Simulation summary

## (1 1 1) antifluorite Li2S surface in Fm-3m, 13.1 Å thick layer
DFT (PBEsol) results
calculated energy band gap: 3.48 eV

## B1 KI
PBE+SOC results
calculated energy band gap: 3.66 eV
lab value: band gap 6.0 eV (rocksalt)